Mg2SnPbS2Se2 (Cm, No. 8); r2SCAN+rVV10+SOC; hole mass (harmonic mean over directions): 0.491 m_e; energy of mixing from MgPbSSe and MgSnSSe in the C2/m structure: 0.956 meV/atom
Y5Si2O12 (C2/m, No. 12); r²SCAN (remark: without LO-TO splitting); highest zone-center phonon: 719 cm-1